Calculated properties

Task: estimate the r2SCAN+rVV10 result for Bi2Ag3K2Rb (space group No. 166).
Answer: volume per atom 31.7 Å³ per atom

Q: What does r2SCAN give for Ce4CNCl2 (space group No. 10)?
A: The theoretical bandgap energy is 0.00 eV.

Q: What does HSE06 give for Ga7InAs8 (space group No. 216)?
A: The theoretical bandgap energy is 1.06 eV.

Task: estimate the r2SCAN+rVV10 result for C10H11ClO4S (space group P21).
Answer: C–H nearest-neighbor distance 1.08 Å, C–O nearest-neighbor distance 1.21 Å, nearest-neighbour C–C distance 1.38 Å, O–S nearest-neighbor distance 1.43 Å and C–Cl nearest-neighbor distance 1.77 Å